DFT results

HSE06 gives Zn2Mn2S3Te (Pm) a magnetic moment of 0.0 μB per atom.
BLYP predicts that NiCu (I4_1/amd, No. 141) (on the lattice of AuCu) has a magnetic moment of 0.2 μB per atom.
PBEsol gives Pt3Ni2 (C2/m, No. 12) (on the lattice of Rh3Ni2) a magnetic moment of 0.3 μB per atom.
LDA gives Co7Al (Fm-3m, No. 225) (-0.75% uniaxial strain along [001]) a magnetic moment of 1.2 μB per atom.
PBEsol+SOC gives GdCuOSe (P4/nmm) (+1.5% uniaxial strain along [100]) a magnetic moment of 1.7 μB per atom.
r2SCAN predicts that ilmenite TiFeO3 has a magnetic moment of 0.8 μB per atom.
r2SCAN+rVV10 gives L12 FePt3 (Pm-3m, No. 221) (-1.6% biaxial strain in the (001) plane) (remark: not the ground state) a magnetic moment of 1.2 μB per atom. As measured, unstrained FePt3 (disordered fcc, Fm-3m) has a saturation moment per atom of 1 μB (disordered by cold working, low temperature).
HSE12s predicts that DyCoSi3 (I4mm) has a magnetic moment of 0.9 μB per atom.